DFT results

HSE06 hybrid DFT run on α-SnO, Ru interstitial (remark: an unsure finite-size correction; a lower state may be missing; a charge may not be stable; this method missed its lab check on levels) finished: ZPL energy for electron capture by the +2 charge state = 0.19 eV, reorganization energy for electron capture by the q = +2 defect = 0.56 eV, average phonon energy ⟨ħω⟩ for electron trapping at a defect of charge +2 = 22 meV, configuration-coordinate crossing-point barrier for electron capture by the +2 charge state = 0.06 eV
harmonic transition-state theory on r²SCAN+rVV10//rev-vdW-DF2 run on decomposition of surface-bound N2H4 to 2 surface-bound NH2 fragments on the Mo(321) facet (remark: the same calculation in rev-vdW-DF2 missed its lab check on barriers) finished: decadic logarithm of the forward rate coefficient in s⁻¹ at 200 °C = 12.0, decadic logarithm of the forward rate coefficient in s⁻¹ at 300 °C = 12.3, decadic logarithm of the forward rate coefficient in s⁻¹ at 400 °C = 12.5, log10 of the reverse rate constant in s⁻¹ at 300 °C, per site at unit coverages = -21.3, log₁₀ of the surface reaction probability per collision from the gas phase at 300 °C = 0.0
transition-state theory on r²SCAN+rVV10 run on bare Ru(0001), reaction [C4H9S]* + Ru(EtCp)(NC4H4) → EtCp* + [C4H9S]Ru(NC4H4) (Ru(EtCp)(NC4H4) = (ethylcyclopentadienyl)(pyrrolyl)ruthenium) at a full inhibitor layer of butanethiol (bound by BuSH → C4H9S* + ½ H2; 5.7 per nm²), less one molecule per cell,, 1.57 nm² cell, gas at 10 Pa (remark: not checked against measurements; an inhibitor lifts off the surface, over an unknown barrier; from a constrained structure, not a true saddle; includes a rearrangement of the surface; the top may be a constrained point on the way into the layer; with estimated vibrations) finished: log10 of the prefactor of the reaction from the adsorbed state in s⁻¹ at 250 °C = 12.9, log10 of the first-order rate constant for reaction of the adsorbed species, in s⁻¹, at 250 °C = -17.0
r²SCAN+rVV10 run on amorphous Ta2O5 with 4.7 OH per nm², reaction O-H* + MoO2Cl2 → O-MoOCl2(OH)* at a full inhibitor layer of trimethoxy(propyl)silane (bound by Si(nPr)(OMe)3 + H* → SiC5H13O2* + CH4O; 1.6 per nm²), 1.27 nm² cell (remark: not checked against measurements; one patch of a glass that a learned potential made; the slab has a lower form) finished: ΔE‡ relative to the separated reactants = 0.26 eV, activation barrier from the adsorbed state = 1.24 eV, inhibitor-induced shift in transition-state energy (inhibited minus uninhibited surface, each at its best site) = 1.90 eV, adsorbed-product state energy with respect to the isolated reactants = -1.01 eV
r2SCAN meta-GGA run on In-Ga-Zn oxide (amorphous, 2:1:1 metal atomic ratio), Zn atom (bonded to 4 O; 3.73 Å from the defect) at an O vacancy holding one H (charge -1; as H on metal; the missing O was bonded to 4 In; nearest metals In at 1.9 Å, In at 2.4 Å, In at 2.7 Å, In at 2.9 Å and In at 3.5 Å) (remark: not checked against measurements; a learned potential made the glass; it may ionize in a larger cell; metals trap two of the electrons, and in HSE06 such forms are almost never as stable as charge +1; without the cell's charged background, about 0.2 eV higher per unit of positive charge; with the core hole its sign may differ) finished: Zn 1s binding energy shift without final-state effects, relative to the Zn average in the defect-free film = -0.11 eV, ΔEB(Zn 1s, initial state) with respect to the same site in the defect-free cell = -0.18 eV
transition-state theory on ωB97M-V//r²SCAN+rVV10 run on methylated amorphous SiO2 (a model of SiOCH), with 2.8 Si-CH3 and 1.4 OH per nm², 1,3-diisopropylimidazol-2-ylidene adsorbed, 1.45 nm² cell (remark: not checked against measurements; one patch of a glass that a learned potential made; the slab may have a lower form) finished: Arrhenius E_des for intact molecular desorption at 250 °C = 0.82 eV, lg(k_des/s⁻¹), molecular desorption, T = 150 °C = 8.8, lg(k_des/s⁻¹), molecular desorption, T = 250 °C = 10.7, lg(k_des/s⁻¹), molecular desorption, T = 350 °C = 12.0, lg(k_des/s⁻¹), molecular desorption, T = 450 °C = 12.8
r²SCAN ΔSCF on r²SCAN+rVV10 geometries run on gaseous bis(bis(trimethylsilyl)amido)tin (Sn(hmds)2), Sn atom (bonded to 2 N), gas phase, single molecule (remark: its calibration, in a metal, may not carry over) finished: Sn 3d5/2 binding energy (referenced to the vacuum level, calibrated to one measured line) = 491.79 eV
B2GP-PLYP-D3(BJ)//ωB97X-D3(BJ) run on the gas-phase dissociative ionization e⁻ + SnH3(NMe2) → SnH3 + NMe2⁺ + 2 e⁻ (remark: not checked against measurements; a ground state's spin is unsure; the ion is taken intact, though it has a lower isomer) finished: thermochemical threshold Eth(0 K) = 11.40 eV
ωB97M-V//ωB97X-D3(BJ) run on gas-phase dissociation Se(NH2)(NEtMe) → Se(NH2) + NEtMe (remark: not checked against measurements) finished: bond dissociation energy D_0 = 1.89 eV
transition-state theory on r²SCAN+rVV10 run on amorphous Al2O3 with 7.2 OH per nm², reaction OH* + BuCCH → C6H9* + H2O (BuCCH = 1-hexyne), 1.11 nm² cell, gas at 10 Pa (remark: this method missed its lab check on sticking probabilities; includes a surface proton's move; one patch of a glass that a learned potential made; the slab has a lower form) finished: kB T² d ln k/dT for the reaction from the adsorbed state at 250 °C = 1.08 eV, log10 of the prefactor of the reaction from the adsorbed state in s⁻¹ at 250 °C = 11.1, log10 of the first-order rate constant for reaction of the adsorbed species, in s⁻¹, at 250 °C = 0.7
ωB97M-V/SMD//B3LYP-D4 run on second intermediate in the aqueous cleavage of the Si-O bond of SiF3-OAs(OH)2 (a cluster model of arsenic-doped oxide) by acid hydrolysis with H3O⁺, 3 further explicit waters, etchant at 1 mol/L, associative path; at this point: adduct finished: WBI(Si–O_leaving) = 0.67, charge of the central Si in Knizia's intrinsic atomic orbital scheme = 1.98 e, net atomic charge of the leaving O from IAO population analysis = -0.95 e
r2SCAN meta-GGA run on Si adatom on Pt2Si(110) (I4/mmm phase, Si-terminated), most stable bulk-truncated termination (remark: not checked against measurements) finished: harmonic TST attempt frequency for the [-110] hop = 0.57 THz, abs(ν‡), imaginary mode at the transition state, along [-110] = 2.4 THz